formula & symmetry & case & functional & isotropic hyperfine parameter a for ¹⁷O [MHz] & ¹⁷O anisotropic HFCC A_aniso (A∥ = A_iso + 2A_aniso) [MHz] & CQ(¹⁷O) [MHz] & Voronoi spin population of the atom [electrons] \\
\hline
bixbyite indium(III) oxide & Ia-3, cubic & complex of Sn on the In site and Mg on the In site (Sn_In–Mg_In), charge +1, spin 1/2, on the In site with 6 O at a mean 2.18 Å and the In site with 6 O at a mean 2.19 Å, about C1 symmetry, nucleus: O with 1 Mg at 2.09 Å and 2 In at 2.29 Å, with the most spin & DD-PBE0 on HSE06 geometries & -46.5 & -113 & -12.9 & 0.754 \\